Calculations on Sr3Cr2O7 (I4/mmm, No. 139) with r2SCAN+U yield a B0 of 150 GPa.
With r²SCAN, we obtain for LiSbTeO6 (P-31c, No. 163) a mass density of 5.34 g/cm^3, a formation energy ΔEcp relative to the most competing phases of -5 meV per atom and a cohesive energy of the solid of 4.04 eV atom⁻¹.